Crystal; Space group; System; Theory; Remark; Principal ²⁹Si hyperfine value (smallest in size) [MHz]; Principal ²⁹Si hyperfine value (middle in size) [MHz]; Principal ²⁹Si hyperfine value (largest in size) [MHz]
diamond cubic Si; Fd-3m; Ga on Si's site next to Zn on Si's site, charge 0, spin 1/2, about Cs symmetry, nucleus: Si with 4 Si at 2.35 to 2.36 Å, 3.8 Å from the atom with the most spin, mean of 2 alike; HSE06; "probably depends on the cell's size; the isotropic part lacks core polarization"; -2.26; -2.67; -14.4